Calculated properties

## Ca2Zn4InAl3 in P-4m2
r²SCAN results
number of electrons in occupied 3d states per Zn atom: 9.9
centre of gravity of the occupied Zn 3d states with respect to the Fermi energy: -7.56 eV
number of electrons in occupied 5s states per In atom: 1.3
centre of gravity of the occupied In 5s states with respect to the Fermi energy: -5.93 eV
number of electrons in occupied 5p states per In atom: 2.9
centre of gravity of the occupied In 5p states with respect to the Fermi energy: -3.06 eV

## cubic Co23Zr6 in Fm-3m
r²SCAN results
number of electrons in occupied 4d states per Zr atom: 3.2
centre of gravity of the occupied Zr 4d states with respect to the Fermi energy: -2.40 eV
number of electrons in occupied 3d states per Co atom: 7.8
centre of gravity of the occupied Co 3d states with respect to the Fermi energy: -2.75 eV

## monoclinic IKO8V2 in C2/m
r²SCAN results
number of electrons in occupied 3p states per K atom: 6.0
centroid of the occupied K 3p PDOS (E_VBM = 0): -11.76 eV
number of electrons in occupied 3d states per V atom: 2.9
centroid of the occupied V 3d PDOS (E_VBM = 0): -3.80 eV
number of electrons in occupied 5p states per I atom: 1.9
centroid of the occupied I 5p PDOS (E_VBM = 0): -7.06 eV

## tetragonal AuBi2La in P4/nmm
r2SCAN+rVV10 results
number of electrons in occupied 6s states per Bi atom: 1.7
centre of gravity of the occupied Bi 6s states with respect to the Fermi energy: -10.96 eV
number of electrons in occupied 6p states per Bi atom: 3.3
centre of gravity of the occupied Bi 6p states with respect to the Fermi energy: -2.58 eV

## HfRhGa4 in Cmcm
r²SCAN results
number of electrons in occupied 4p states per Ga atom: 2.1
centre of gravity of the occupied Ga 4p states with respect to the Fermi energy: -4.13 eV

## tetragonal AgAuLa6 in I4/mmm
r²SCAN results
number of electrons in occupied 5d states per La atom: 2.3
centre of gravity of the occupied La 5d states with respect to the Fermi energy: -1.08 eV
number of electrons in occupied 4f states per La atom: 0.1
centre of gravity of the occupied La 4f states with respect to the Fermi energy: -0.89 eV
number of electrons in occupied 4d states per Ag atom: 9.7
centre of gravity of the occupied Ag 4d states with respect to the Fermi energy: -5.10 eV

## Ac2(CN2)Se2 in C2/m
r²SCAN results
number of electrons in occupied 6d states per Ac atom: 1.5
centroid of the occupied Ac 6d PDOS (E_VBM = 0): -2.68 eV
number of electrons in occupied 5f states per Ac atom: 0.4
centroid of the occupied Ac 5f PDOS (E_VBM = 0): -2.21 eV
number of electrons in occupied 2p states per C atom: 1.9
centroid of the occupied C 2p PDOS (E_VBM = 0): -5.27 eV

## monoclinic CuNa3Sb3 in C2/m
r2SCAN+rVV10 results
number of electrons in occupied 3d states per Cu atom: 9.8
centre of gravity of the occupied Cu 3d states with respect to the Fermi energy: -2.87 eV
number of electrons in occupied 5s states per Sb atom: 1.7
centre of gravity of the occupied Sb 5s states with respect to the Fermi energy: -9.34 eV
number of electrons in occupied 5p states per Sb atom: 3.9
centre of gravity of the occupied Sb 5p states with respect to the Fermi energy: -2.57 eV

## monoclinic MnS4Zr in P2/m
r2SCAN+rVV10 results
number of electrons in occupied 3d states per Mn atom: 5.2
centroid of the occupied Mn 3d PDOS (E_VBM = 0): -3.58 eV
number of electrons in occupied 4d states per Zr atom: 2.6
number of electrons in occupied 3p states per S atom: 4.6
centroid of the occupied S 3p PDOS (E_VBM = 0): -2.82 eV

## Ti3Fe8Ge in R3m
r²SCAN results
number of electrons in occupied 3d states per Ti atom: 2.9
centre of gravity of the occupied Ti 3d states with respect to the Fermi energy: -1.99 eV
number of electrons in occupied 3d states per Fe atom: 6.8
centre of gravity of the occupied Fe 3d states with respect to the Fermi energy: -2.59 eV
number of electrons in occupied 4s states per Ge atom: 1.5
centre of gravity of the occupied Ge 4s states with respect to the Fermi energy: -9.33 eV

## C14H13NOS in P21
r2SCAN+rVV10 results
number of electrons in occupied 2p states per N atom: 3.3
centroid of the occupied N 2p PDOS (E_VBM = 0): -6.44 eV
number of electrons in occupied 3p states per S atom: 4.0
centroid of the occupied S 3p PDOS (E_VBM = 0): -2.70 eV

## cubic InY3 in Pm-3m
r²SCAN results
number of electrons in occupied 4d states per Y atom: 2.0
centre of gravity of the occupied Y 4d states with respect to the Fermi energy: -1.20 eV
number of electrons in occupied 5s states per In atom: 1.2
centre of gravity of the occupied In 5s states with respect to the Fermi energy: -5.67 eV
number of electrons in occupied 5p states per In atom: 2.6
centre of gravity of the occupied In 5p states with respect to the Fermi energy: -1.67 eV

## SnV2O6 in C2/m
r²SCAN results
number of electrons in occupied 2p states per O atom: 4.9
centre of gravity of the occupied O 2p states with respect to the Fermi energy: -4.94 eV

## monoclinic Ce2Cl6Rb in C2/c
r2SCAN+U results
number of electrons in occupied 4p states per Rb atom: 6.0
centroid of the occupied Rb 4p PDOS (E_VBM = 0): -13.19 eV
number of electrons in occupied 5d states per Ce atom: 1.1
centroid of the occupied Ce 5d PDOS (E_VBM = 0): -5.82 eV
number of electrons in occupied 4f states per Ce atom: 1.4
centroid of the occupied Ce 4f PDOS (E_VBM = 0): -0.84 eV

## BiScV2O8 in P-3m1
r²SCAN results
number of electrons in occupied 6s states per Bi atom: 1.8
centroid of the occupied Bi 6s PDOS (E_VBM = 0): -8.30 eV
number of electrons in occupied 6p states per Bi atom: 1.1
centroid of the occupied Bi 6p PDOS (E_VBM = 0): -3.96 eV
number of electrons in occupied 3d states per Sc atom: 1.1
centroid of the occupied Sc 3d PDOS (E_VBM = 0): -3.20 eV

## RhPt3 in P4/mmm
r²SCAN results
number of electrons in occupied 4d states per Rh atom: 8.1
centre of gravity of the occupied Rh 4d states with respect to the Fermi energy: -2.91 eV
number of electrons in occupied 5d states per Pt atom: 8.9
centre of gravity of the occupied Pt 5d states with respect to the Fermi energy: -3.48 eV

## orthorhombic InMnScTe3 in Cmcm
r2SCAN+rVV10 results
number of electrons in occupied 5p states per In atom: 1.1
number of electrons in occupied 5s states per Te atom: 1.8
centroid of the occupied Te 5s PDOS (E_VBM = 0): -11.11 eV
number of electrons in occupied 5p states per Te atom: 4.6
centroid of the occupied Te 5p PDOS (E_VBM = 0): -2.64 eV

## orthorhombic CaGa6Sc2 in Immm
r²SCAN results
number of electrons in occupied 3d states per Sc atom: 1.9
centre of gravity of the occupied Sc 3d states with respect to the Fermi energy: -1.95 eV
number of electrons in occupied 4s states per Ga atom: 1.1
centre of gravity of the occupied Ga 4s states with respect to the Fermi energy: -6.92 eV
number of electrons in occupied 4p states per Ga atom: 2.4
centre of gravity of the occupied Ga 4p states with respect to the Fermi energy: -2.95 eV

## monoclinic Li2MgO6Pt2 in C2/m
r²SCAN results
number of electrons in occupied 5d states per Pt atom: 7.7
centroid of the occupied Pt 5d PDOS (E_VBM = 0): -3.57 eV
number of electrons in occupied 2p states per O atom: 5.0
centroid of the occupied O 2p PDOS (E_VBM = 0): -3.48 eV

## rhombohedral Ba2C6CaN6O6 in R-3
r²SCAN results
number of electrons in occupied 5p states per Ba atom: 6.0
centroid of the occupied Ba 5p PDOS (E_VBM = 0): -10.30 eV
number of electrons in occupied 2p states per C atom: 1.8
centroid of the occupied C 2p PDOS (E_VBM = 0): -5.81 eV
number of electrons in occupied 2p states per O atom: 4.9
centroid of the occupied O 2p PDOS (E_VBM = 0): -2.62 eV

## triclinic F5Mn3O in P1
r2SCAN+U results
number of electrons in occupied 3d states per Mn atom: 5.0
centre of gravity of the occupied Mn 3d states with respect to the Fermi energy: -3.33 eV
number of electrons in occupied 2p states per O atom: 5.1
centre of gravity of the occupied O 2p states with respect to the Fermi energy: -3.59 eV
number of electrons in occupied 2p states per F atom: 5.7
centre of gravity of the occupied F 2p states with respect to the Fermi energy: -5.62 eV

## Cs2Tl12O7 in P-3
r2SCAN+rVV10 results
number of electrons in occupied 5p states per Cs atom: 5.8
centroid of the occupied Cs 5p PDOS (E_VBM = 0): -8.32 eV
number of electrons in occupied 6s states per Tl atom: 1.6
centroid of the occupied Tl 6s PDOS (E_VBM = 0): -4.11 eV
number of electrons in occupied 6p states per Tl atom: 1.0
centroid of the occupied Tl 6p PDOS (E_VBM = 0): -2.67 eV

## Ni(UO2)2(PO4)2·12H2O in P-1
r2SCAN+U+rVV10 results
number of electrons in occupied 1s states per H atom: 0.4
centroid of the occupied H 1s PDOS (E_VBM = 0): -6.73 eV
number of electrons in occupied 3p states per P atom: 1.0
centroid of the occupied P 3p PDOS (E_VBM = 0): -5.27 eV
number of electrons in occupied 2p states per O atom: 4.9
centroid of the occupied O 2p PDOS (E_VBM = 0): -3.25 eV

## triclinic C20H44N4NiO4P2S4 in P-1
r2SCAN+rVV10 results
number of electrons in occupied 3p states per S atom: 4.5
centroid of the occupied S 3p PDOS (E_VBM = 0): -2.64 eV